Simulation summary

compound	symmetry	system	method	remark	result	observed
AuCl₆Na₂Y	Fm-3m, no. 225	-	PBE	-	V/N 30.1 Å³ per atom	-
ZrTaCSi	R3m	-	PET-OMAD-S (machine-learned potential)	-	ΔHf -0.67 eV atom⁻¹	-
AlFe₂Mo	Fm-3m, no. 225	-	PBE	-	total magnetic moment per atom 0.20 μB/atom	-
AuGdSb₂	P4/nmm, no. 129	-	PBEsol	-	near-Fermi-level density of states (DOS, window half-width ≈ 0.2 eV) 0.374 states/eV per atom; DOS spin polarization near EF -7.81 %; maximum local spin moment 6.740 Bohr magnetons	-
Mo₂SSe₃	P-3m1, no. 164	P-3m1 order with 20% unlike pairs	PBE+D3(BJ)	-	calculated energy gap 0.48 eV	-
CdCu₃O₄	Pm-3m, no. 221	-	TPSS	-	near-Fermi-level density of states (DOS, window half-width ≈ 0.2 eV) 0.704 states/eV per atom	-
As₂CdSn	R-3m, no. 166	-	r²SCAN+D3(BJ)	-	near-Fermi-level density of states (DOS, window half-width ≈ 0.2 eV) 0.520 states/eV per atom; average Fermi velocity 7.433 10⁵ m/s; modulus of rigidity (Hill average) 31.96 GPa; E_VRH 84.11 GPa; relative total energy (I-42d phase taken as zero) 134.1 meV per atom; isotropic Poisson ratio (VRH) 0.316	As2CdSn (I-42d): Young's modulus = 75 GPa
Au₃CuNi₂Sn₂	Amm2, no. 38	-3.6% uniaxial strain along [100]	PET-OMat-S (machine-learned potential)	-	V/N 17.2 Å³ per atom	-
CuMo	P4/mmm, no. 123	-	PBE	-	mass density 9.518 g/cm³; average distance from each atom to its closest neighbor 2.592 Å; a-axis lattice constant 2.592 Å; c lattice constant 4.141 Å; mean distance between the copper site and the 14 closest atoms 2.844 Å	-
MgO₂Zn	P4/mmm, no. 123	+1.5% uniaxial strain along [110]	PBEsol	-	wavenumber of the lowest-lying optical phonon at the Brillouin zone centre (negative if imaginary) 169.2 1/cm; one-third of the trace of the high-frequency dielectric tensor 4.290	-
AlGaIn₂O₆	Cm, no. 8	-1.6% biaxial strain in the (001) plane	PET-OMAD-S (machine-learned potential)	-	V/N 11.1 Å³ per atom	-
KLiO₆Ta₂	C2, no. 5	-1% biaxial strain in the (010) plane	PBEsol	-	a-axis lattice constant 5.216 Å; unit cell dimension b 9.601 Å; c lattice constant 5.427 Å; mass density 6.159 g/cm³; average distance from each atom to its closest neighbor 2.027 Å; shortest K nearest-neighbour distance 2.583 Å	-
KLaO₆Zr₂	Amm2, no. 38	on the lattice of KLaTi2O6	PBEsol	-	average distance from each atom to its closest neighbor 2.069 Å; mean distance between the zirconium site and the 6 closest atoms 1.974 Å	-
ZrS2	P-3m1	at 3 GPa	PBE+D3(BJ)	-	V/N 20.3 Å³ per atom	-
SeV	Fm-3m, no. 225	-	PBEsol	not the ground state	bulk modulus B 80 GPa	-
As₂CdLaLi	Pmmm, no. 47	-	PBEsol	doubtful	near-Fermi-level density of states (DOS, window half-width ≈ 0.2 eV) 0.341 states/eV per atom	-
L12 Fe3Ni	Pm-3m	on the lattice of Fe3Ga	PW91	-	near-Fermi-level density of states (DOS, window half-width ≈ 0.2 eV) 1.271 states/eV per atom; average Fermi velocity 2.738 10⁵ m/s; DOS spin polarization near EF -49.30 %; maximum local spin moment 2.561 Bohr magnetons	-
InGa2Al2Sb5	R3m	-1% biaxial strain in the (0001) plane	PET-MAD-S 1.6 (machine-learned potential)	-	V/N 29.9 Å³ per atom	-
Cd₃LuNi	Pm-3m, no. 221	-	PBE	-	total magnetic moment per atom 0.00 μB/atom	-
Fe₂H₂Th	P6/mmm, no. 191	-	PET-OMat-S (machine-learned potential)	-	wavenumber of the lowest-lying optical phonon at the Brillouin zone centre (negative if imaginary) 110.8 1/cm	-
CuMnO2	P-1	-	LAK	-	average electron effective mass 1.09 m0	-
3R-MoSSe	R3m, no. 160	-	GFN1-xTB (tight binding)	doubtful: it relaxed to a cell whose proportions differ from the given one's by over 8%	bulk modulus B 50 GPa	-
S₂Sn	I-42d, no. 122	-	r²SCAN+D3(BJ)	doubtful: it includes the strain energy of another functional's geometry	ΔHf -0.50 eV atom⁻¹	S2Sn (P-3m1): formation enthalpy = -153.6 kJ/mol (298 K)
CdCl₄Zn	-	freestanding sheet, +3.6% biaxial strain in its plane	PBEsol	-	average electron effective mass 0.45 m0	-
Cu4TiS4	I-42m	at 20 GPa	MACE-MPA-0 (machine-learned potential)	-	V/N 14.7 Å³ per atom	-
HOY	Fddd, no. 70	-	PBE	-	modulus of rigidity (Hill average) 48.03 GPa; E_VRH 124.6 GPa	-
CaMn₂Sb₂	P-3m1, no. 164	-2.4% biaxial strain in the (0001) plane, other dimensions held	PBEsol	doubtful	near-Fermi-level density of states (DOS, window half-width ≈ 0.2 eV) 0.386 states/eV per atom	-
La₂O₃	P6/mmm, no. 191	+2% biaxial strain in the (0001) plane	PBEsol	-	ε⊥ (normal to the (0001) plane) -0.758 %	-
CoNiRu₂	P3m1, no. 156	-	PBE	-	V/N 12.6 Å³ per atom	-
GeHgO₃	R32, no. 155	at 12 GPa	PBEsol	doubtful	near-Fermi-level density of states (DOS, window half-width ≈ 0.2 eV) 0.024 states/eV per atom	-
Pd₇Se₂	P2₁/c, no. 14	-3.6% biaxial strain in the (010) plane, other dimensions held	PBEsol	-	average distance from each atom to its closest neighbor 2.419 Å; shortest Se nearest-neighbour distance 2.390 Å; maximum first-shell bond length around selenium 2.697 Å	-
GeSi2	P-3m1	-	LDA	-	V/N 20.3 Å³ per atom	-